Computed values

TiSnS2Se2 (P2/m), sheet, 2 layers; LDA; workfunction: 6.06 eV